optB86b-vdW on r2SCAN geometries predicts that dissolved Au in W (Pm-3n) (remark: the same calculation in r2SCAN missed its lab check on differences between solutes) has an equilibrium activation energy of diffusion by vacancies, from its most stable site of 6.40 eV.